Computed values

Calculations on ZnCo₃O₇ (space group R3̄) with r2SCAN+U yield a mean Bader charge on zinc atoms of 1.41 e, a mean Bader charge on cobalt atoms of 1.68 e and a mean Bader charge on oxygen atoms of -0.92 e.